Computed values

Task: estimate the r²SCAN+rVV10 result for layered double perovskite Cs$_4$CdSb$_2$Cl$_{12}$.
Answer: single-crystal elastic constant C11 28.4 GPa, single-crystal elastic constant C12 11.6 GPa, single-crystal elastic constant C13 13.0 GPa, single-crystal elastic constant C33 36.3 GPa, single-crystal elastic constant C44 10.1 GPa and single-crystal elastic constant C14 0.0 GPa